1. Sc$_{4}$Rh$_{5}$Al (#123): r²SCAN mean Bader effective charge Q$_{B}$ of Sc 1.57 e, mean Bader effective charge Q$_{B}$ of Rh -1.61 e, mean Bader effective charge Q$_{B}$ of Al 1.77 e
2. NbV6Sn6 (P6/mmm): r²SCAN mean Bader effective charge Q$_{B}$ of Nb 0.78 e, mean Bader effective charge Q$_{B}$ of V 0.57 e, mean Bader effective charge Q$_{B}$ of Sn -0.70 e